crystal, symmetry, functional, result
AsCa2ClMg2Se2, "Imm2, orthorhombic", DFT-HSE06, average distance between Mg and its 6 nearest neighbours 2.859 Å
MgN4TiZnZr, "P2/m, monoclinic", DFT-HSE06, average distance between Mg and its 6 nearest neighbours 2.209 Å; average distance between Zn and its 6 nearest neighbours 2.285 Å
MgSe3Sn2TeZn, "Cm, monoclinic", DFT-PBEsol, average distance between Mg and its 6 nearest neighbours 2.928 Å; average distance between Zn and its 6 nearest neighbours 2.901 Å